Computed values

| formula | symmetry | system | method | remark | surface formation energy [J m⁻²] |
|---|---|---|---|---|---|
| RbAlO2 | I-42d | (110) surface, 11.9 Å film | PBEsol | - | 1.19 |
| AgTl₂CrCl₆(010) surface | No. 12 | 6.9 Å film | r2SCAN | doubtful: it includes the strain energy of another functional's geometry | 0.23 |